Computed values

a-HfO2 (6.7 OH/nm²), reaction [C8H17S]* + Hf(NMe2)4 → NMe2* + [C8H17S]Hf(NMe2)3 (Hf(NMe2)4 = tetrakis(dimethylamido)hafnium) at a full inhibitor layer of 1-octanethiol (bound by OctSH + OH* → C8H17S* + H2O; 4.2 per nm²), 1.19 nm² cell, gas at 10 Pa / transition-state theory on ωB97M-V//r2SCAN+rVV10 (remark: not checked against measurements; a higher saddle may lie on the way; from a constrained structure, not a true saddle; one patch of a glass that a learned potential made; with estimated vibrations) / activation energy for reaction out of the adsorbed state from the Arrhenius equation at 250 °C: 2.49 eV / log10 k_fwd (k_fwd in s⁻¹, adsorbed reactant) at 250 °C: -16.5 / log10 of the reaction probability per impingement at T = 250 °C: -29.8